[PBEsol on rescaled r2SCAN geometries (VASP)] CSi (space group P6₃mc), substitutional Tl on the Si site at the (4,4) quadruple Shockley stacking fault on the (0001) plane, 4H crystal, Zhdanov numbers ordered toward the Si face, Q = -1, vs. the same defect on a hexagonal bulk site on the energetically favored side of the polar fault (remark: not checked against measurements; uncertain by about 0.01 eV from the potential step across the fault): relative energy of the site in a hexagonally stacked layer 0.9 Å from the fault centre towards the anion-terminated face = 0.115 eV, E_seg (cubic stacking, 1.6 Å from the fault midplane toward the cation face) = 0.214 eV